Computed values

A C atom (bonded to 3 H and C) of intact adsorbed EtOH on bare TiN (100) substrate (at a coverage of 0.86/nm²) was studied in r2SCAN ΔSCF on r2SCAN+rVV10 geometries (remark: not checked against measurements), where its initial-state part of the C 1s shift (relative to C bonded to 3 H and C in gaseous EtOH, after adding the adsorbate-free surface's work function) equals 0.58 eV.
A C atom (in a molecule with no bond to the surface; bonded to O and 2 C) of intact adsorbed acetone on α-cristobalite SiO2(101) with 4.9 single silanols per nm² (coverage 0.61 per nm²) was studied in r2SCAN ΔSCF on r2SCAN+rVV10 geometries (remark: not checked against measurements), where its initial-state part of the C 1s shift (relative to C bonded to O and 2 C in gaseous acetone) equals 1.39 eV.
A C atom (bonded to 3 H and Si; one of 3 alike) of intact adsorbed SiMe3(NEt2) on adsorbate-free Ru (0001) facet (at a coverage of 0.99/nm²) was studied in r2SCAN ΔSCF on r2SCAN+rVV10 geometries (remark: not checked against measurements), where its initial-state part of the C 1s shift (relative to C bonded to 3 H and Si in gaseous SiMe3(NEt2), after adding the adsorbate-free surface's work function) equals 1.95 eV.
A C atom (bonded to 3 H and C) of intact adsorbed BuOH on adsorbate-free Mo (110) facet (at a coverage of 0.89/nm²) was studied in r2SCAN ΔSCF on r2SCAN+rVV10 geometries (remark: not checked against measurements), where its initial-state part of the C 1s shift (relative to C bonded to 3 H and C in gaseous BuOH, after adding the adsorbate-free surface's work function) equals 1.16 eV.
Within r2SCAN ΔSCF on r2SCAN+rVV10 geometries, a C atom (bonded to 3 H and Si; one of 5 alike) of intact adsorbed SiMe3(NHSiMe3) on adsorbate-free W (110) facet (at a coverage of 0.88/nm²) (remark: not checked against measurements; at best metastable, as a reacted form is lower) is found to have an initial-state part of the C 1s shift (relative to C bonded to 3 H and Si in gaseous SiMe3(NHSiMe3), after adding the adsorbate-free surface's work function) of 1.71 eV.